First-principles data

| formula | system | theory | remark | isotropic ⁷⁵As hyperfine coupling a [MHz] | axial ⁷⁵As hyperfine coupling b (A∥ = a + 2b) [MHz] |
|---|---|---|---|---|---|
| gallium arsenide | (Se_As + V_Ga) complex, charge 0, spin 1, about Cs symmetry, nucleus: As with 3 Ga at 2.44 to 2.47 Å, 3.63 Å from the atom with the most spin | PBEsol on HSE06 geometries | the ground state is unsure; the isotropic part lacks core polarization; in a test radical the isotropic part was over 25% off the all-electron value | 121 | 17.7 |